Calculations on the aqueous cleavage of the Si-O bond of Si(OH)2-O in the ring Si(OH)2O(SiH2O)2 (a cluster model of strained SiO2) by HF2⁻ with NH4⁺ (3 further explicit waters, etchant at 1 mol/L, its parts already together, associative path) with ωB97M-V/SMD//B3LYP-D4 (remark: this method missed its lab check) yield a gas-phase electronic part of the Gibbs energy barrier at 25 °C of -21.9 kJ/mol, a continuum solvation part of the Gibbs energy barrier at 25 °C of 4.5 kJ/mol, a zero-point part of the Gibbs energy barrier at 25 °C of 12.9 kJ/mol, a thermal enthalpy part of the Gibbs energy barrier at 25 °C of -4.8 kJ/mol and an entropic (-TΔS) part of the Gibbs energy barrier at 25 °C of 64.1 kJ/mol.
Calculations on the aqueous cleavage of the Si-O bond of SiF-O at a corner of the cage Si4O6, whose other corners bear H (a cluster model of SiO2) by F⁻ (3 further explicit waters, etchant at 1 mol/L, associative path) with ωB97M-V/SMD//B3LYP-D4 (remark: this method missed its lab check) yield a gas-phase electronic part of the Gibbs energy barrier at 25 °C of -37.6 kJ/mol, a continuum solvation part of the Gibbs energy barrier at 25 °C of 11.3 kJ/mol, a zero-point part of the Gibbs energy barrier at 25 °C of 6.8 kJ/mol and a thermal enthalpy part of the Gibbs energy barrier at 25 °C of 0.2 kJ/mol.
Calculations on the scission by aqueous OH⁻ of the Ge–N bond in a GeF3-NHGe(OH)3 cluster modeling the oxidized surface of germanium nitride (3 further explicit waters, etchant at 1 mol/L, associative path) with ωB97M-V/SMD//B3LYP-D4 (remark: this method missed its lab check) yield a gas-phase electronic part of the Gibbs energy barrier at 25 °C of 49.6 kJ/mol, a continuum solvation part of the Gibbs energy barrier at 25 °C of -2.1 kJ/mol, a zero-point part of the Gibbs energy barrier at 25 °C of -10.3 kJ/mol, a thermal enthalpy part of the Gibbs energy barrier at 25 °C of -5.9 kJ/mol and an entropic (-TΔS) part of the Gibbs energy barrier at 25 °C of 13.3 kJ/mol.
Calculations on the aqueous cleavage of the Si-Si bond of SiH3-SiH3 (a cluster model of silicon) by F⁻ (1 further explicit water, etchant at 1 mol/L, associative path) with ωB97M-V/SMD//B3LYP-D4 (remark: this method missed its lab check; rough, as its top isn't a saddle; with so few waters the barrier may be far off) yield a gas-phase electronic part of the Gibbs energy barrier at 25 °C of -87.4 kJ/mol, a continuum solvation part of the Gibbs energy barrier at 25 °C of 101.5 kJ/mol, a zero-point part of the Gibbs energy barrier at 25 °C of 0.0 kJ/mol, a thermal enthalpy part of the Gibbs energy barrier at 25 °C of 3.8 kJ/mol and an entropic (-TΔS) part of the Gibbs energy barrier at 25 °C of 27.4 kJ/mol.
With ωB97M-V/SMD//B3LYP-D4, we obtain for aqueous H2O2 oxidation, with HF participating, of the Si–Ge bond in a cluster mimicking SiGe (SiH2(OH)-GeH3) (3 further explicit waters, etchant at 1 mol/L, its parts already together, multistep oxidation) (remark: this method missed its lab check; ωB97M-V's barriers for Ge and SiGe are far above those from measured etch rates) a gas-phase electronic part of the Gibbs energy barrier at 25 °C of 25.8 kJ/mol, a continuum solvation part of the Gibbs energy barrier at 25 °C of 12.9 kJ/mol, a zero-point part of the Gibbs energy barrier at 25 °C of -0.8 kJ/mol, a thermal enthalpy part of the Gibbs energy barrier at 25 °C of -0.3 kJ/mol and an entropic (-TΔS) part of the Gibbs energy barrier at 25 °C of 51.5 kJ/mol.
Calculations on the aqueous-phase scission of the Si-C linkage by HF in the Si(OH)3-CH3 cluster representing a low-κ SiCOH dielectric (4 further explicit waters, etchant at 1 mol/L, associative path) with ωB97M-V/SMD//B3LYP-D4 (remark: this method missed its lab check) yield a gas-phase electronic part of the Gibbs energy barrier at 25 °C of 98.1 kJ/mol, a continuum solvation part of the Gibbs energy barrier at 25 °C of 7.5 kJ/mol, a zero-point part of the Gibbs energy barrier at 25 °C of 6.7 kJ/mol, a thermal enthalpy part of the Gibbs energy barrier at 25 °C of -2.5 kJ/mol and an entropic (-TΔS) part of the Gibbs energy barrier at 25 °C of 57.8 kJ/mol.
With ωB97M-V/SMD//B3LYP-D4, we obtain for HF2⁻-induced Si-H bond rupture in the SiH2(GeH3)-H cluster of SiGe, with NH4⁺, in water (3 further explicit waters, etchant at 1 mol/L, its parts already together, associative path) (remark: this method missed its lab check) a gas-phase electronic part of the Gibbs energy barrier at 25 °C of 15.6 kJ/mol, a continuum solvation part of the Gibbs energy barrier at 25 °C of 12.5 kJ/mol, a zero-point part of the Gibbs energy barrier at 25 °C of 1.4 kJ/mol, a thermal enthalpy part of the Gibbs energy barrier at 25 °C of 0.7 kJ/mol and an entropic (-TΔS) part of the Gibbs energy barrier at 25 °C of 46.7 kJ/mol.
With ωB97M-V/SMD//B3LYP-D4, we obtain for the aqueous oxidation of the Si-P bond of Si(OH)3-PH2 (a cluster model of phosphorus-doped silicon) by HO2⁻ (3 further explicit waters, etchant at 1 mol/L, multistep oxidation) (remark: this method missed its lab check) a gas-phase electronic part of the Gibbs energy barrier at 25 °C of 113.8 kJ/mol, a continuum solvation part of the Gibbs energy barrier at 25 °C of -56.2 kJ/mol, a zero-point part of the Gibbs energy barrier at 25 °C of -9.8 kJ/mol, a thermal enthalpy part of the Gibbs energy barrier at 25 °C of 0.2 kJ/mol and an entropic (-TΔS) part of the Gibbs energy barrier at 25 °C of 2.8 kJ/mol.
With ωB97M-V/SMD//B3LYP-D4, we obtain for the wet-etch step in which HF2⁻, with NH4⁺ present, breaks the Si-Si bond of SiH(OH)-Si on an edge of a ten-atom silicon cluster terminated by H (cluster model of the (100) Si face), in aqueous solution (3 further explicit waters, etchant at 1 mol/L, its parts already together, associative path) (remark: this method missed its lab check) a gas-phase electronic part of the Gibbs energy barrier at 25 °C of 17.4 kJ/mol, a continuum solvation part of the Gibbs energy barrier at 25 °C of -16.3 kJ/mol, a zero-point part of the Gibbs energy barrier at 25 °C of 6.9 kJ/mol, a thermal enthalpy part of the Gibbs energy barrier at 25 °C of -0.1 kJ/mol and an entropic (-TΔS) part of the Gibbs energy barrier at 25 °C of 53.7 kJ/mol.
Calculations on the aqueous cleavage of the Si-O bond of SiF3-OSi(OH)3 (a cluster model of SiO2) by H3PO4 (no further explicit waters, etchant at 1 mol/L, associative path) with ωB97M-V/SMD//B3LYP-D4 (remark: this method missed its lab check) yield a gas-phase electronic part of the Gibbs energy barrier at 25 °C of -17.4 kJ/mol, a continuum solvation part of the Gibbs energy barrier at 25 °C of 11.4 kJ/mol, a zero-point part of the Gibbs energy barrier at 25 °C of 7.9 kJ/mol, a thermal enthalpy part of the Gibbs energy barrier at 25 °C of -1.7 kJ/mol and an entropic (-TΔS) part of the Gibbs energy barrier at 25 °C of 56.0 kJ/mol.
With ωB97M-V/SMD//B3LYP-D4, we obtain for the aqueous oxidation of the Ge-Si bond of Ge(OH)-Si at a corner of a ten-atom cage cut from silicon and capped with H, as on a (111) face, with Si elsewhere (a cluster model of SiGe) by peracetic acid (3 further explicit waters, etchant at 1 mol/L, multistep oxidation) (remark: this method missed its lab check; ωB97M-V's barriers for Ge and SiGe are far above those from measured etch rates) a gas-phase electronic part of the Gibbs energy barrier at 25 °C of 3.9 kJ/mol, a continuum solvation part of the Gibbs energy barrier at 25 °C of 10.9 kJ/mol, a zero-point part of the Gibbs energy barrier at 25 °C of 3.3 kJ/mol, a thermal enthalpy part of the Gibbs energy barrier at 25 °C of -1.5 kJ/mol and an entropic (-TΔS) part of the Gibbs energy barrier at 25 °C of 60.7 kJ/mol.
Calculations on the aqueous cleavage of the Si-P bond of SiF3-PH2 (a cluster model of phosphorus-doped silicon) by HF (3 further explicit waters, etchant at 1 mol/L, associative path) with ωB97M-V/SMD//B3LYP-D4 (remark: this method missed its lab check) yield a gas-phase electronic part of the Gibbs energy barrier at 25 °C of 31.2 kJ/mol, a continuum solvation part of the Gibbs energy barrier at 25 °C of -40.5 kJ/mol, a zero-point part of the Gibbs energy barrier at 25 °C of -2.5 kJ/mol, a thermal enthalpy part of the Gibbs energy barrier at 25 °C of 0.5 kJ/mol and an entropic (-TΔS) part of the Gibbs energy barrier at 25 °C of 49.5 kJ/mol.
Calculations on Si-O bond breaking by aqueous NH4⁺ HF2⁻ etchant in the Si(CH3)(OH)2-OSi(OH)3 cluster model of low-k carbon-doped oxide (3 further explicit waters, etchant at 1 mol/L, its parts already together, associative path) with ωB97M-V/SMD//B3LYP-D4 (remark: this method missed its lab check) yield a gas-phase electronic part of the Gibbs energy barrier at 25 °C of -45.1 kJ/mol, a continuum solvation part of the Gibbs energy barrier at 25 °C of 20.8 kJ/mol, a zero-point part of the Gibbs energy barrier at 25 °C of 16.3 kJ/mol, a thermal enthalpy part of the Gibbs energy barrier at 25 °C of -6.9 kJ/mol and an entropic (-TΔS) part of the Gibbs energy barrier at 25 °C of 70.5 kJ/mol.
With ωB97M-V/SMD//B3LYP-D4, we obtain for the water-phase oxidation of Si-Si in the silicon model cluster SiH(SiH3)(OH)-SiH3 by H2O2 with the F⁻ anion (3 further explicit waters, etchant at 1 mol/L, its parts already together, multistep oxidation) (remark: this method missed its lab check) a gas-phase electronic part of the Gibbs energy barrier at 25 °C of -65.2 kJ/mol, a continuum solvation part of the Gibbs energy barrier at 25 °C of 86.8 kJ/mol, a zero-point part of the Gibbs energy barrier at 25 °C of -1.1 kJ/mol, a thermal enthalpy part of the Gibbs energy barrier at 25 °C of 1.1 kJ/mol and an entropic (-TΔS) part of the Gibbs energy barrier at 25 °C of 49.9 kJ/mol.
Calculations on aqueous-phase ClO⁻ oxidation of the Si-H bond, with Si(OSiH3)(SiH3)2-H as a cluster model of the native oxide of silicon (3 further explicit waters, etchant at 1 mol/L, multistep oxidation) with ωB97M-V/SMD//B3LYP-D4 (remark: this method missed its lab check; only the oxidant's O transfer was searched, and its Cl transfer may be much faster) yield a gas-phase electronic part of the Gibbs energy barrier at 25 °C of -61.3 kJ/mol, a continuum solvation part of the Gibbs energy barrier at 25 °C of 54.5 kJ/mol, a zero-point part of the Gibbs energy barrier at 25 °C of 8.7 kJ/mol, a thermal enthalpy part of the Gibbs energy barrier at 25 °C of -3.5 kJ/mol and an entropic (-TΔS) part of the Gibbs energy barrier at 25 °C of 66.6 kJ/mol.
With ωB97M-V/SMD//B3LYP-D4, we obtain for Si–N bond cleavage in the silicon nitride cluster model Si(NH2)2(OH)-NHSiH3 by HF with acetic acid in aqueous solution (3 further explicit waters, etchant at 1 mol/L, its parts already together, associative path) (remark: this method missed its lab check; probably overstates the barrier, as another protonated group would leave first; ωB97M-V's Si-N barriers are far below those from measured etch rates) a gas-phase electronic part of the Gibbs energy barrier at 25 °C of 40.1 kJ/mol, a continuum solvation part of the Gibbs energy barrier at 25 °C of -9.7 kJ/mol, a zero-point part of the Gibbs energy barrier at 25 °C of -11.0 kJ/mol, a thermal enthalpy part of the Gibbs energy barrier at 25 °C of -4.3 kJ/mol and an entropic (-TΔS) part of the Gibbs energy barrier at 25 °C of 10.8 kJ/mol.